DFT results

When a two-dimensional structure of ordered GeTe₀.₅S₀.₅Se is calculated with SevenNet-l3i5 (machine-learned potential), the ΔE_mix vs. isostructural 2D GeSSe and 2D GeTeSe is 4.107 meV per atom.